First-principles data

Q: What does DFT-r2SCAN give for the neutral point defect Rb$_{i}$ in vacancy-ordered double perovskite Cl$_{6}$Rb$_{2}$W (36-atom supercell)?
A: The maximum host-atom displacement is 1.959 Å.

Q: What does DFT-r2SCAN give for CuIn$_{4}$Pd (No. 97)?
A: The electronic DOS in a window of about ±0.4 eV centered on the Fermi energy is 0.392 states/eV per atom.